DFT results

Ti₃SiC₂ (P6₃/mmc), palladium diffusion by exchange with a vacancy, replacing silicon, with a silicon-site vacancy as its partner by r²SCAN => net atomic charge of Pd from Bader analysis, lowest-energy state -1.18 e, Pd magnetic moment in the lowest-energy configuration 0 Bohr magnetons, ΔV_rel (ground state) 6.0 Å3, minimum Pd-Si distance in the ground state 2.65 Å, minimum Pd-Ti distance in the ground state 2.73 Å
amorphous multicomponent oxide with In, Ga and Zn cations in a mole ratio of 1:4:1, Zn atom (bonded to 4 O; 2.44 Å from the defect) at interstitial H (charge -1; as a hydroxyl; nearest metals Zn at 2.4 Å, Ga at 2.5 Å, In at 2.6 Å, Zn at 2.7 Å and Zn at 2.7 Å) by LAK on r2SCAN geometries (remark: such values missed their lab check; a learned potential made the glass; it may ionize in a larger cell; metals trap two of the electrons, and in HSE06 such forms are almost never as stable as charge +1) => zinc-67 quadrupolar coupling C_Q -43.7 MHz
I(ads) on TaSi₂(10-12) (Si termination, Br precoverage 7.9 nm⁻²), 1.53 nm² surface supercell by r2SCAN+rVV10//rev-vdW-DF2 (remark: the same calculation in rev-vdW-DF2 missed its lab check on clean surfaces; the surface itself rearranges; the layer rearranges into a higher form than its reference, and a lower one may exist; an adsorbed state may be short-lived; the layer has a lower arrangement that the search missed; may include a further rebuilding of the surface) => adsorption energy ΔE_ads (exothermic negative) -1.72 eV, adsorption energy penalty vs. the clean surface (positive = weaker binding) 1.09 eV
α-Al₂O₃, calcium–silicon complex (Ca_Al–Si_Al), charge -1, spin 1/2, about C1 symmetry, nucleus: O with 3 Al at 1.79 to 1.91 Å, 2.3 Å from the atom with the most spin by DD-PBE0 on HSE06 geometries (remark: this charge is never the stable one) => a_iso(¹⁷O) -88.0 MHz, ¹⁷O anisotropic hfi parameter (A∥ − a)/2 -10.9 MHz, nuclear quadrupole coupling constant of ¹⁷O 2.32 MHz, net unpaired spin inside the atomic Voronoi polyhedron 0.078 electrons
GaN (gallium nitride), fluorine–magnesium complex (F_N–Mg_Ga), charge 0, spin 1/2, about C1 symmetry, nucleus: Ga with 4 N at 1.94 to 1.95 Å, 3.15 Å from the atom with the most spin by DD-PBE0 on HSE06 geometries (remark: this charge is never the stable one) => e²qQ/h for ⁶⁹Ga -3.49 MHz, net unpaired spin inside the atomic Voronoi polyhedron 0.010 electrons
bare W(110), ordered monolayer of the carboxylic acid C13H26O2 (R-COOH → RCOO* + ½ H2, R = dodecyl), 4.72 molecules per nm², 1 per cell by BEEF-vdW on rev-vdW-DF2 geometries (remark: not checked against measurements; a carboxylate has bent over, and binds through its carbon too) => energy of reaction per attached molecule starting from the unfunctionalised substrate and the gas (negative if downhill) -2.37 eV
amorphous In-Ga-Zn oxide (In:Ga:Zn = 3:1:2), O atom (bonded to 2 In and 2 Zn; 3.89 Å from the defect) at interstitial H (charge -1; as H on metal; nearest metals Zn at 1.6 Å, Zn at 1.8 Å, Zn at 3.0 Å, Zn at 3.6 Å and Ga at 3.7 Å) by LAK on r2SCAN geometries (remark: such values missed their lab check; a learned potential made the glass; usually not the lowest form at this charge; includes a lasting rearrangement of the glass; the sign means little, as η is near 1) => ¹⁷O quadrupolar coupling constant C_Q -1.65 MHz
O_i close to the Ge(001)–Al₂O₃ boundary, 0.1 Å into the amorphous Al2O3 from interface 2, the lower (001) face of Ge against Al2O3, bonded to 1 Al + 2 Ge at charge 0, bonded to 2 Ge at charge -2, Fermi level at the VBM of Ge, against O2 molecules by HSE (remark: one site in one model; includes a wider rearrangement of the stack; its rebonding leaves an atom further out short of a bond; the defect moves or rebonds away from this site; not converged with the cell's size; not checked against measurements) => ΔE_f, charge state -1 -0.13 eV, ΔE_f, charge state -2 0.32 eV